Calculated properties

Q: What does DFT (r2SCAN) give for helium at an interstitial site (He_i) in CaMgO6Si2 (P-1, #2)?
A: The E_bind (single He interstitial) is -0.63 eV, the ΔV on adding one He atom is 2.3 Å³ and the total magnetic moment of the cell with one extra He atom relative to the pristine cell is 0.00 μB.